[PET-OMat-S (machine-learned potential)] PdNi3 (space group R-3m) (remark: without LO-TO splitting): highest phonon wavenumber at q = 0 (without LO–TO splitting) = 284 cm^-1
[DFT (PBEsol)] ordered Hg₀.₆Zn₀.₄Se₀.₂Te₀.₈ (space group Imm2) (remark: without LO-TO splitting): highest phonon wavenumber at q = 0 (without LO–TO splitting) = 185 cm^-1
[EAM (force field)] ZrTiPd (space group P4/mmm) (remark: doubtful: it relaxed to a cell whose proportions differ from the given one's by over 8%; without LO-TO splitting): highest phonon wavenumber at q = 0 (without LO–TO splitting) = 233 cm^-1
[DFT (PBEsol)] Ca₂PtAs₂ (space group C2/m) (remark: without LO-TO splitting): highest phonon wavenumber at q = 0 (without LO–TO splitting) = 264 cm^-1
[DFT (PBEsol)] Nb₄ZnSi (space group P4/mcc) (remark: without LO-TO splitting): highest phonon wavenumber at q = 0 (without LO–TO splitting) = 421 cm^-1
[MACE-MPA-0+D3(BJ) (machine-learned potential)] SnSe₅ (space group C2/m) (remark: without LO-TO splitting): highest phonon wavenumber at q = 0 (without LO–TO splitting) = 243 cm^-1
[DFT (PBEsol)] SrMg₃La₂ (space group P4/mmm) (remark: without LO-TO splitting): highest phonon wavenumber at q = 0 (without LO–TO splitting) = 204 cm^-1
[DFT (PBEsol)] In2Al2AsSb3 (space group P3m1) (remark: without LO-TO splitting): highest phonon wavenumber at q = 0 (without LO–TO splitting) = 341 cm^-1
[DFT (r2SCAN)] Co₂Cu₂Al (space group R-3m) (remark: without LO-TO splitting): highest phonon wavenumber at q = 0 (without LO–TO splitting) = 408 cm^-1
[MACE-MPA-0 (machine-learned potential)] Ca₃Ag₂Zn (space group P4/mmm) (remark: without LO-TO splitting): highest phonon wavenumber at q = 0 (without LO–TO splitting) = 152 cm^-1
[DFT (PBEsol)] LiTl₂GaF₆ (space group P-3m1) (remark: without LO-TO splitting): highest phonon wavenumber at q = 0 (without LO–TO splitting) = 558 cm^-1
[DFT (PBEsol)] ordered Ba₀.₅Ca₀.₅Au (space group Fm-3m) (remark: without LO-TO splitting): highest phonon wavenumber at q = 0 (without LO–TO splitting) = 144 cm^-1